According to RPA@r2SCAN, C4H8N3O4P (P1) has a formation energy of -0.61 eV/atom.

According to MACE-MPA-0 (machine-learned potential), Ti4MnCo (Cmmm) has a formation energy of -0.24 eV/atom.

At the optB88-vdW level, Ta2ReS4Se2 (P3m1) (remark: doubtful: it includes the strain energy of another functional's geometry) shows a formation energy of -0.90 eV/atom.

According to rSCAN, MoFeIr2 (Pmmm) (remark: not the ground state; doubtful: it includes the strain energy of another functional's geometry) has a formation energy of -0.24 eV/atom.

According to LAK, Ni2In-type Co2Ge (remark: doubtful: it includes the strain energy of another functional's geometry) has a formation energy of 0.34 eV/atom.

At the WC level, LaY2Co4Ga2 (C2/m) (remark: doubtful: it includes the strain energy of another functional's geometry) shows a formation energy of -0.30 eV/atom.

At the r2SCAN+rVV10 level, Li2Ba7Cd2P12O40 (P-1) shows a formation energy of -2.77 eV/atom.

According to r2SCAN+D3(BJ)-ATM, CdHfN2 (P3m1) has a formation energy of -1.00 eV/atom.

According to HSE06, RhNi3Al4 (P4/mmm) has a formation energy of -0.85 eV/atom.

At the AM05 level, Sc2CrCo3 (R-3m) shows a formation energy of -0.27 eV/atom.

At the r2SCAN level, V2Pd3Zn (P4/mmm) shows a formation energy of -0.31 eV/atom.

At the MS0 level, Ag2VPO6 (C2/m) (remark: doubtful: it includes the strain energy of another functional's geometry) shows a formation energy of -1.73 eV/atom.

According to HSE06, Ca4Ni4Ga (C2/m) has a formation energy of -0.21 eV/atom.

According to HSE06, Cu3SbTe4 (P-43m) (remark: doubtful: it includes the strain energy of another functional's geometry) has a formation energy of -0.15 eV/atom.

At the SevenNet-l3i5 (machine-learned potential) level, CdTiTeO6 (P-31m) shows a formation energy of -1.58 eV/atom.

According to PBEsol, LaInSe2 (Pm) has a formation energy of -1.39 eV/atom.